r²SCAN gives a neutral vacancy on the Si sublattice (site 2 of 2) in orthorhombic hafnium titanium silicide HfTi7Si8 (Fmmm) (32-atom supercell) a DOS within ~0.4 eV of EF of 0.621 states/eV per atom.

rev-vdW-DF2 predicts that the neutral Te self-interstitial in hexagonal NbWS2Te2 (P-6m2) (24-atom supercell) has a DOS within ~0.4 eV of EF of 0.425 states/eV per atom.

GFN1-xTB (tight binding) predicts that Cl substituting for S (next to 1 Mo and 2 W) in TaWMo2S8 (Pmm2) (1 in 16) has a DOS within ~0.4 eV of EF of 0.366 states/eV per atom.

PBE gives Ti2Nb2CoRu3 (Fmmm) a DOS within ~0.4 eV of EF of 0.729 states/eV per atom, a spin polarization near the Fermi level of 16.53 % and a max. atomic spin moment ms of 1.442 μ_B.

revTPSS predicts that tetragonal intermetallic TiTaRu2 (P4/mmm) has a DOS within ~0.4 eV of EF of 0.990 states/eV per atom.

r²SCAN predicts that orthorhombic platinum nickel silicide PtNiSi2 (Pmc21) has a DOS within ~0.4 eV of EF of 0.237 states/eV per atom.

r²SCAN gives a neutral vacancy on the Hf sublattice in tetragonal hafnium germanide Hf2Ge (I4/mcm) (-2% biaxial strain in the (001) plane, 24-atom supercell) a DOS within ~0.4 eV of EF of 0.623 states/eV per atom.

AM05 gives the neutral B self-interstitial in orthorhombic titanium niobium boride TiNbB2 (Amm2) (28-atom supercell) a DOS within ~0.4 eV of EF of 0.357 states/eV per atom.

PBE predicts that Pt-site Au (6-fold site) in jacutingaite (Pt2HgSe3) (with 25% gold) has a DOS within ~0.4 eV of EF of 0.284 states/eV per atom.

r²SCAN predicts that a neutral Ta-on-Nb antisite defect in hexagonal tantalum niobium carbide TaNbC2 (P-6m2) (32-atom supercell) (remark: doubtful: the k-mesh, or the interpolation on it, may be too coarse) has a DOS within ~0.4 eV of EF of 0.363 states/eV per atom.

r2SCAN+rVV10 gives a neutral lattice vacancy in hcp titanium (36-atom supercell) a DOS within ~0.4 eV of EF of 1.109 states/eV per atom.

PBEsol predicts that HfTiNbVO8 (Cm) has a DOS within ~0.4 eV of EF of 0.318 states/eV per atom, a spin polarization near the Fermi level of 78.64 %, a max. atomic spin moment ms of 1.347 μ_B and a mixing energy relative to HfTiV2O8 and HfTiNb2O8 in the Cm structure of -22.86 meV atom⁻¹.

r2SCAN+rVV10 predicts that a neutral Al-on-Mg antisite defect in monoclinic intermetallic MgMo4Al (C2/m) (36-atom supercell) has a DOS within ~0.4 eV of EF of 0.686 states/eV per atom.

PBE predicts that a neutral Ru-on-Pt antisite defect in rhombohedral intermetallic Ru2Pt (R32) (24-atom supercell) has a DOS within ~0.4 eV of EF of 1.081 states/eV per atom.

PBE gives rhombohedral zirconium niobium carbide Zr3NbC4 (R-3m) a DOS within ~0.4 eV of EF of 0.243 states/eV per atom.

r2SCAN+SOC predicts that VW2Ge3Si3 (Cm) has a DOS within ~0.4 eV of EF of 0.274 states/eV per atom.

PBE gives a neutral vacancy on the Pb sublattice in tetragonal lead titanium tantalum oxide Pb2TiTaO6 (P4/mmm) (30-atom supercell) a DOS within ~0.4 eV of EF of 0.154 states/eV per atom.

PBE+D3(BJ) gives S-site Cl (next to 3 Nb) in trigonal NbWS2Se2 (P3m1) (1-in-8 replacement) a DOS within ~0.4 eV of EF of 0.290 states/eV per atom.

PBE gives Ti-site W (next to 2 C and 4 N) in tetragonal Ti5CN4 (I4/m) (1-in-15 replacement) a DOS within ~0.4 eV of EF of 0.411 states/eV per atom.

PBEsol gives pyrite-type osmium diselenide (remark: doubtful) a DOS within ~0.4 eV of EF of 0.082 states/eV per atom.

PBEsol predicts that a neutral vacancy on the Ga sublattice (next to 8 Ga, 2 Nb and 2 V) in monoclinic intermetallic NbVGa6 (C2/m) (24-atom supercell) has a DOS within ~0.4 eV of EF of 0.385 states/eV per atom.

r²SCAN predicts that bcc iron (Im-3m) has a DOS within ~0.4 eV of EF of 0.777 states/eV per atom, a spin polarization near the Fermi level of -64.88 % and a max. atomic spin moment ms of 2.713 μ_B. In experiments on Fe (Im-3m), the ordered moment is 2.2 μB (bcc, for Fe, 0 K, neutron diffraction).

LDA gives φ-AgIn2 a DOS within ~0.4 eV of EF of 0.388 states/eV per atom.

LAK predicts that Al substituting for Ge (4-fold site) in Ge2Si3C3Sn2 (P3m1) (16.7% Al) has a DOS within ~0.4 eV of EF of 0.073 states/eV per atom.